molybdic anhydride (MoO3) (P31m)
functional: an optimally tuned hybrid (PBE-based, with a spin-orbit correction)
calculated optimally tuned hybrid-functional separation between the lowest direct gap and the fundamental gap: 0.38 eV